| Formula | Symmetry | Functional | Result |
|---|---|---|---|
| Hf4In5Al2 | P2/m | r²SCAN | unscreened plasma energy of free electrons 2.88 eV; least unscreened plasma energy over polarisations 1.85 eV; lowest plasmon 14.42 eV; sunlight absorbed by an opaque piece 44 %; daylight through a 10 nm film 18 %; width of hyperbolic range 0.00 eV |
| CaHfPt2 | P4/mmm | r²SCAN | unscreened plasma energy of free electrons 5.46 eV; least unscreened plasma energy over polarisations 4.89 eV; lowest plasmon 12.52 eV; plasmonic quality −ε1/ε2 at 633 nm 0.61; sunlight absorbed by an opaque piece 39 %; daylight through a 10 nm film 45 % |
| ZrCu3Zn9 | C2/m | r²SCAN | unscreened plasma energy of free electrons 5.03 eV; least unscreened plasma energy over polarisations 4.53 eV; lowest plasmon 13.20 eV; plasmonic quality −ε1/ε2 at 633 nm 0.44; sunlight absorbed by an opaque piece 35 %; daylight through a 10 nm film 29 % |
| Ba4Mg3Al | P4/mmm | r²SCAN | unscreened plasma energy of free electrons 3.21 eV; least unscreened plasma energy over polarisations 2.50 eV; lowest plasmon 8.51 eV; plasmonic quality −ε1/ε2 at 633 nm 0.17; sunlight absorbed by an opaque piece 41 %; daylight through a 10 nm film 36 % |
| Zr3Zn | Pmma | r²SCAN | unscreened plasma energy of free electrons 2.93 eV; least unscreened plasma energy over polarisations 1.91 eV; lowest plasmon 15.55 eV; plasmonic quality −ε1/ε2 at 633 nm 0.18; sunlight absorbed by an opaque piece 38 %; daylight through a 10 nm film 22 % |
| Ba2Pt4In3Ge | P-4m2 | r²SCAN | unscreened plasma energy of free electrons 3.85 eV; least unscreened plasma energy over polarisations 2.38 eV; lowest plasmon 10.75 eV; plasmonic quality −ε1/ε2 at 633 nm 0.68; sunlight absorbed by an opaque piece 37 %; daylight through a 10 nm film 37 % |
| Au2SbSe | Cm | r²SCAN | unscreened plasma energy of free electrons 3.81 eV; least unscreened plasma energy over polarisations 1.57 eV; lowest plasmon 13.42 eV; sunlight absorbed by an opaque piece 51 %; daylight through a 10 nm film 29 %; width of hyperbolic range 0.79 eV |
| Mg4Pt2Au | R-3m | r²SCAN | unscreened plasma energy of free electrons 5.62 eV; least unscreened plasma energy over polarisations 4.73 eV; lowest plasmon 14.89 eV; plasmonic quality −ε1/ε2 at 633 nm 0.86; sunlight absorbed by an opaque piece 30 %; daylight through a 10 nm film 27 % |
| Pd4Sb | Cmmm | r²SCAN | unscreened plasma energy of free electrons 5.62 eV; least unscreened plasma energy over polarisations 5.20 eV; plasmonic quality −ε1/ε2 at 633 nm 0.31; sunlight absorbed by an opaque piece 36 %; daylight through a 10 nm film 27 %; width of hyperbolic range 0.00 eV |
| MgSc2S3 | Pnma | r²SCAN | unscreened plasma energy of free electrons 4.04 eV; least unscreened plasma energy over polarisations 2.74 eV; lowest plasmon 2.30 eV; width of clear window above plasmon 1.61 eV; plasmonic quality −ε1/ε2 at 633 nm 0.97; sunlight absorbed by an opaque piece 46 % |
| beta-PaH3 | Pm-3n | r²SCAN | unscreened plasma energy of free electrons 2.22 eV; lowest plasmon 16.13 eV; sunlight absorbed by an opaque piece 54 %; daylight through a 10 nm film 52 %; mean interband ε2 from 800 to 2500 nm 22 |
| MgIr2In2 | Immm | r²SCAN | unscreened plasma energy of free electrons 5.12 eV; least unscreened plasma energy over polarisations 3.80 eV; lowest plasmon 14.16 eV; plasmonic quality −ε1/ε2 at 633 nm 0.22; sunlight absorbed by an opaque piece 44 %; daylight through a 10 nm film 31 % |